compound & space group & system & theory & remark & result \\
\hline
Cd2MnNbO6 & C2 & - & HSE06 & not the ground state & bulk modulus 155 GPa \\
Sb6S2Se2Te5 & P-1 & neutral selenium-on-antimony antisite defect (next to 1 S), 30-atom cell, chemical potentials of the pure elements & HSE06+D3(BJ) & doubtful: it includes the strain energy of another functional's geometry & defect formation energy 1.08 eV \\
PdAuIn2 (110) surface & P4/mmm & t_film = 9.4 Å & HSE12 & doubtful: it includes the strain energy of another functional's geometry & surface energy 0.65 J/m² \\
ThNp3O4Se4 & I4mm & - & r²SCAN & doubtful: it includes the strain energy of another functional's geometry & energy of mixing from NpOSe and ThOSe in the P4/nmm structure 17.51 meV/atom \\
WMoSiGe3 (010) surface & Cm & t_film = 9.8 Å & PBEsol & - & surface energy 2.37 J/m² \\
MnIrCoAl & F-43m & - & SevenNet-0 (machine-learned potential) & without LO-TO splitting & top optical phonon 261 cm⁻¹ \\
HfSnSSe3 & - & sheet & HISS & - & calculated widest gap near the Fermi level 1.730 eV; calculated gap between filled and empty levels 1.730 eV \\
Al4Se3S2 & C2/m & - & HSE06 & doubtful: it includes the strain energy of another functional's geometry & energy of formation -0.79 eV per atom \\
In2AlN2P & Pm & silicon substitutional on phosphorus (next to 4 In), 1 in every 4 substituted & PET-OMAD-S (machine-learned potential) & - & substitution energy 1.50 eV \\
SrAgP & P63/mmc & (11-20) surface, 8.7 Å film & HSE06 & - & calculated smallest direct gap 0.898 eV \\
TaPt2Ni & F222 & - & N12 & - & density of states within about 0.4 eV of the Fermi level 0.477 states/eV per atom \\
SnGeBi2Se5 (010) surface & Cm & t_film = 11.6 Å & HISS+SOC & - & calculated smallest direct gap 1.211 eV \\
NbCo2Al3 & P4/mmm & zinc substitutional on aluminum (8-fold site), 1 in every 12 substituted & r²SCAN & - & substitution energy 1.12 eV \\
Mg3Zn5Se4Te4 & Pm & lithium substitutional on zinc (site 1 of 5), 1 in every 10 substituted & r²SCAN & - & substitution energy -0.01 eV \\
In4GaP4As (010) surface & Imm2 & t_film = 6.2 Å & r²SCAN & - & ionization potential 5.23 eV \\
Fe5PtPdNi3 (010) surface & Amm2 & t_film = 7.2 Å & PBEsol & - & net moment 1.70 μB per atom \\